Computed values

Within DFT-PBEsol, In2AlSb3 (Cm) is found to have a lowest optical phonon at the zone centre (negative if imaginary) of 38.65 cm⁻¹.
rhombohedral ordered Cd₀.₂₅Mg₀.₇₅O (R3̄m, No. 166) was studied in DFT-r2SCAN, where its lowest optical phonon at the zone centre (negative if imaginary) equals 112.4 cm⁻¹, its mean electronic relative permittivity equals 3.582, its long-wavelength refractive index (mean over directions) equals 1.893 and its birefringence (extraordinary less ordinary index) equals 0.007.